PaTaMo₂ (Fm3̄m) by PBEsol => net magnetization 0.00 Bohr magnetons per atom